r2SCAN molecular dynamics predicts that the recoil ejection of GeCl from the surface of initially clean asymmetric-dimer Ge(100)-p(2×2) with Cl added to a coverage of 6.3 × 10¹⁴ atoms/cm² (one run with GeCl recoiling as a unit at an initial 6.591 eV along the outward normal, bound to the surface by 3 Ge–Ge bonds, its Ge starting 2.03 Å below the uppermost atom, 1.28 nm² supercell at 0 K) has a magnetic moment within the GeCl's atomic spheres (at 166.52 fs) of 0.00 μB and a magnetic moment within the GeCl's atomic spheres (at 202.25 fs) of 0.24 μB.